Calculated properties

We ran PBEsol on HSE06 geometries on an antimony-on-silicon substitution in beta-Si$_{3}$N$_{4}$ (0 charge state, S = 1/2, symmetry close to Cs) (remark: this charge is never the stable one) and found that its total net spin on nitrogen atoms is 0.61 electrons, its total net spin on antimony atoms is 0.30 electrons and its total net spin on silicon atoms is 0.08 electrons.

We ran DD-PBE0 on HSE06 geometries on a nitrogen-on-oxygen antisite defect neighboring the oxygen vacancy in sinoite (Si$_{2}$N$_{2}$O) (+2 charge state, S = 1/2, symmetry close to Cs) and found that its total net spin on nitrogen atoms is 0.99 electrons, its total net spin on oxygen atoms is 0.01 electrons and its total net spin on silicon atoms is 0.01 electrons.